Calculated properties

CaGa2GeN4 (I-42m) / HSE06 hybrid DFT / calculated Eg (direct): 2.89 eV
kesterite Ag₂ZnGeS₄ / HSE06 hybrid DFT / calculated Eg (direct): 2.17 eV / calculated density: 4.59 g/cm3 / formation energy with respect to competing phases: -19 meV atom⁻¹ [experimental value: Ag2ZnGeS4 (tetragonal): density 4.6799 g/cm³ (calculated from X-ray cell); Ag2ZnGeS4 (tetragonal, I-42m): band gap 2.5 eV]